Computed values

[r2SCAN meta-GGA] DyNiSi2 (Cmcm, #63): calculated density = 7.19 g/cc, energy above the lowest-energy combination of other phases = -29 meV per atom, density of states at the Fermi level = 0.34 per eV per atom
[r2SCAN meta-GGA] full-Heusler Ni2HfSn (Fm-3m, #225): computed VBM–CBM gap = 0.0 eV [expt.: band gap = 0 eV (Heusler, a metal, no gap)]
[r2SCAN meta-GGA] Fe3Ir5 (Cmmm, #65): formation energy = -0.1 eV atom⁻¹
[r2SCAN meta-GGA] Pd2Te3 (R-3m, #166), (0001) face: O adsorption energy (r2SCAN) = 2.015 eV, E_ads of OOH (r2SCAN) = 4.30 eV, atomic oxygen adsorption energy minus OOH adsorption energy from the r²SCAN meta-GGA = -2.28 eV